Crystal & System & Method & Remark & Change in E$_{ads}$ with respect to the pristine surface (positive = less strongly bound) [eV] \\
\hline
(CH$_3$)$_3$CNH$_2$(ads) on Ru(0001) at a preadsorbed 1,5-COD coverage of 1.3 nm⁻² & 1.59 nm² cell, cod: 1,5-cyclooctadiene & RPBE//rev-vdW-DF2 & the same calculation in rev-vdW-DF2 missed its lab check on clean surfaces; the clean surface's cell may differ in width & 0.33 \\
CH$_2$ coadsorbed with acac on Ir(111) (acac preadsorbed at 3.1 nm⁻²) & 1.61 nm² cell, acac: acetylacetonate & optB88-vdW//rev-vdW-DF2 & the same calculation in rev-vdW-DF2 missed its lab check on clean surfaces; the layer rearranges into a lower form than its reference; an adsorbed state may be short-lived; the layer has a lower arrangement that the search missed; the search may have missed a lower arrangement of the layer; the clean surface's cell may differ in width & 0.39 \\